Within LAK, Ba₃ZrTi₂O₉ in Cmm2, orthorhombic ((100) plane strained biaxially by +1.6%) is found to have a computed E_g (direct) of 2.940 eV.
Within PBE+U, Rb3Mn2O4 in Cmcm is found to have a net spin moment of 0.78 μ_B/atom.